DFT results

Crystal & Space group & System & Theory & Remark & Result \\
\hline
La4MgZn2 & No. 166 & - & r2SCAN+SOC & - & mean density of states in a window of roughly ±0.2 eV centred on EF 1.075 states/eV per atom \\
MnPt & No. 123 & +3% biaxial strain in the (100) plane & DFT (LDA) & doubtful: the run may have ended in a false, metastable or unconverged electronic or spin state & mean density of states in a window of roughly ±0.4 eV centred on EF 0.665 states/eV per atom \\
CeHI2 & No. 194 & - & r2SCAN-L & doubtful: it includes the strain energy of another functional's geometry & ΔEf -1.49 eV/atom \\
Y2Ag2ZrTiS8 & C2/m & - & DFT-r2SCAN & - & calculated band-gap energy 0.49 eV \\